## Ge2O8SnZn2 (C2/m, no. 12)
r2SCAN meta-GGA results
ρ: 6.082 g cm⁻³
average distance from each atom to its closest neighbor: 1.930 Å
unit-cell parameter a: 9.928 Å
b-axis lattice constant: 5.726 Å
c: 5.160 Å
lattice angle β of the conventional cell: 103.3 °